When ScNi$_{6}$Ge$_{4}$ (P$\bar{6}$m2) is calculated with DFT-HSE06, the density of electronic states g(E) within roughly 0.4 eV on either side of the Fermi level is 0.367 states/eV per atom. When Se substituting for Te in Nb3Te (Pm-3n) (12.5% Se) is calculated with DFT-HSE06, the density of electronic states g(E) within roughly 0.4 eV on either side of the Fermi level is 0.403 states/eV per atom. We ran WC on Mg$_{3}$Tl$_{2}$Ga$_{3}$ (C2/m) and found that its density of electronic states g(E) within roughly 0.4 eV on either side of the Fermi level is 0.380 states/eV per atom. When La$_{2}$Cu$_{3}$Ga$_{4}$Al (P$\bar{4}$m2) is calculated with DFT-PBEsol, the density of electronic states g(E) within roughly 0.4 eV on either side of the Fermi level is 0.485 states/eV per atom. We ran DFT-PBEsol on a neutral selenium monovacancy (site 3 of 4) in a sheet of Ta$_{3}$WSe$_{8}$ (36-atom supercell) and found that its density of electronic states g(E) within roughly 0.4 eV on either side of the Fermi level is 0.499 states/eV per atom. When Ca$_{3}$Pd$_{2}$ (R$\bar{3}$) is calculated with DFT-PBEsol, the density of electronic states g(E) within roughly 0.4 eV on either side of the Fermi level is 0.429 states/eV per atom. When a hafnium substitutional on tantalum in Ti$_{2}$TaSb (P4$_{2}$/mmc) (1 in every 8 substituted) is calculated with r2SCAN+SOC, the density of electronic states g(E) within roughly 0.4 eV on either side of the Fermi level is 1.209 states/eV per atom. We ran DFT (LDA) on the neutral aluminum self-interstitial in Mg$_{9}$In$_{2}$Al (P4/mmm) (48-atom supercell) and found that its density of electronic states g(E) within roughly 0.4 eV on either side of the Fermi level is 0.371 states/eV per atom. We ran TASK on a neutral indium antisite on the aluminum site in In$_{2}$AlPAs$_{2}$ (P$\bar{3}$m1) (24-atom supercell) and found that its density of electronic states g(E) within roughly 0.4 eV on either side of the Fermi level is 0.373 states/eV per atom. We ran vdW-DF-cx on MoPtNi2 (I4/mmm) and found that its density of electronic states g(E) within roughly 0.4 eV on either side of the Fermi level is 0.868 states/eV per atom. We ran optPBE-vdW on Hf$_{4}$NiPtSi$_{6}$ (Fmm2) and found that its density of electronic states g(E) within roughly 0.4 eV on either side of the Fermi level is 0.313 states/eV per atom and its ΔE$_{mix}$ vs. Fmmm Hf$_{2}$NiSi$_{3}$ and Fmmm Hf$_{2}$PtSi$_{3}$ is 1.256 meV/atom. We ran DFT-PBEsol on MoW5Al8 (Cmmm) and found that its density of electronic states g(E) within roughly 0.4 eV on either side of the Fermi level is 0.687 states/eV per atom.